Within SCAN, Hf1 Si3 Ti2 (space group #2) (remark: doubtful: it includes the strain energy of another functional's geometry) is found to have an energy per atom referenced to the C2 atomic arrangement of -1.557 meV atom⁻¹.

Within r2SCANh, Y3LuS4Te2 (space group P-1) (P-1 order with 36% unlike pairs) (remark: doubtful: it includes the strain energy of another functional's geometry) is found to have an energy per atom referenced to the C2 atomic arrangement of -0.061 meV atom⁻¹.